r²SCAN predicts that MgSc3Co2 (P4/mmm) has a theoretical energy gap of 0.0 eV.
GGA-PBEsol predicts that Y$_3$Li$_2$Ag (P4/mmm, tetragonal) has a lowest optical-branch frequency at the BZ center (negative for an imaginary mode) of 68.36 1/cm, a phonon-induced electrical resistivity parallel to the basal plane at 300 K of 29.38 micro-ohm cm, a phonon contribution to the c-axis resistivity at 300 K of 49.12 micro-ohm cm, a λ$_{ep}$ of 0.342 and an electronic mean free path at T = 300 K of 4.639 nm.
GGA-PBEsol predicts that LaPd$_3$Au$_2$ (P6/mmm, hexagonal) (lattice parameters set to SrPd$_3$Au$_2$ values) has an out-of-plane (c-axis) ρλ product of 11.04 10⁻¹⁶ Ω m².
r²SCAN gives NbRhPtZn (I$\bar{4}$m2, tetragonal) a phonon-induced electrical resistivity parallel to the basal plane at 300 K of 42.15 micro-ohm cm, a phonon contribution to the c-axis resistivity at 300 K of 16.50 micro-ohm cm, a λ$_{ep}$ of 0.221 and an electronic mean free path at T = 300 K of 11.42 nm.
HSE predicts that SrCdBiF (P4/nmm, tetragonal) (under uniaxial strain of +2% in the [110] direction, other dimensions fixed) has a theoretical E$_g$^dir of 0.830 eV, an energy relative to the unstrained structure of 2.020 meV per atom and a tension-positive uniaxial stress of 1.267 GPa.
r²SCAN predicts that BaSrScSbO$_6$ (Cm, monoclinic) (remark: without LO-TO splitting) has a highest Γ-point phonon frequency of 775 1/cm.
r²SCAN gives CdInGaTe2S2 (P1) (on the lattice of ZnInGaTe2S2) an ε$_s$ of 11.
DFT-LDA predicts that Pb$_4$CGe$_3$ (P3m1, trigonal) has a lowest optical-branch frequency at the BZ center (negative for an imaginary mode) of 17.02 1/cm.
GGA-PBEsol gives Mg4VO5 (I4/m) (remark: not the ground state) a lowest optical-branch frequency at the BZ center (negative for an imaginary mode) of 251.3 1/cm.
HSE predicts that AgCd$_2$AlTe$_4$ (I$\bar{4}$2m, tetragonal) (external pressure of 1.5 GPa) has a theoretical E$_g$^dir of 1.889 eV.
MACE-MPA-0 (machine-learned potential) gives ZnCd3Se4 (P-43m) a frequency of the highest optical mode at Γ in the computed cell of 204.6 1/cm.
DFT-LDA predicts that LiHfPtGa (F$\bar{4}$3m, cubic) has a directionally averaged hole effective mass (harmonic mean) of 0.652 m0.
HSE predicts that MoZr3Nb2N6 (P-6m2) (on the lattice of HfZr3Nb2N6) has a theoretical energy gap of 0.0 eV.
PET-OMat-S (machine-learned potential) predicts that Y$_4$Co$_2$Pt$_2$BC (I4/mmm, tetragonal) (remark: doubtful: the cell and its end members may not have kept one structure) has a mixing energy relative to Y$_2$CoPtC and Y$_2$CoPtB in the P4/mmm structure of -0.462 meV per atom.
MGGAC gives BeMgSnSiP$_4$ (I$\bar{4}$, tetragonal) a theoretical E$_g$^dir of 2.104 eV.
TASK gives YSi$_2$NbO$_8$ (I$\bar{4}$m2, tetragonal) a theoretical energy gap of 3.5 eV.
PET-OMAD-S (machine-learned potential) gives PtTe3 (P4/mmm) an E$_{form}$ of 0.1 eV per atom.
HSE predicts that AuCuGa$_2$O$_4$ (P$\bar{6}$m2, hexagonal) has a unit cell dimension a of 2.998 Å, a c-axis length of 11.84 Å, a theoretical density of 8.361 g/cm³, a mean nearest-neighbour (NN) spacing of 1.951 Å, a distance from oxygen to the closest atom in its first coordination shell of 1.853 Å and a longest O bond length in the first coordination shell of 2.080 Å.
mBEEF predicts that ScNi$_4$Cu (F$\bar{4}$3m, cubic) (external pressure of 4 GPa) has a volume of 12 A^3/atom.
GGA-PBEsol gives Hf$_2$TaWC$_4$ (I4/mmm, tetragonal) an elastic modulus C$_{33}$ of 694.5 GPa, an elastic modulus C$_{44}$ of 188.6 GPa, a VRH Poisson's ratio of 0.212, a speed of sound (longitudinal, polycrystalline) of 6.496 km/s, a speed of sound (shear waves, polycrystal) of 3.926 km/s and a θ$_D$^el of 576.3 K.
HSE predicts that HfSiO4 (I41/amd) (-3% uniaxial strain along [110], other dimensions held) has a theoretical E$_g$^dir of 7.847 eV.
HSE gives SrTlB$_2$O$_6$ (R$\bar{3}$, rhombohedral) a lowest optical-branch frequency at the BZ center (negative for an imaginary mode) of 104.1 1/cm.
r²SCAN predicts that La$_4$Au$_2$O (I4/mmm, tetragonal) has a volume of 27 A^3/atom.
r²SCAN predicts that ScCu2GaO4 (P-3m1) has an E$_{form}$ of -2.0 eV per atom.